Crystal, Space group, System, Theory, Remark, Electronic DOS in a window of about ±0.2 eV centered on the Fermi energy [states/eV per atom]
Au5Cu4Ge (gold copper germanide), P4/mmm, "(110) slab, film 6.6 angstroms in thickness", hybrid DFT (HSE06), doubtful, 0.248